DFT results

formula & case & theory & remark & Bader charge of Ir (ground state) [e] & Bader charge of Ir (with the core hole, counting its charge) [e] & range of the initial-state Ir 4f7/2 shifts over the like atoms (highest less lowest) [eV] \\
\hline
Ir(111)-(2×2)-O (θ = 1/4, fcc sites) & surface Ir atom (bonded to H and 9 Ir, and to Si of the adsorbate; 1.1 Å below the adsorbate-free surface's top heavy atom; one of 3 alike) beside reacted trisilylamine (split into H4NSi3 (on Ir and O) and 5 × H (on Ir)), coverage 0.98 per nm² & r2SCAN on r2SCAN+rVV10 geometries & other products may be lower & -0.41 & -0.53 & 0.27 \\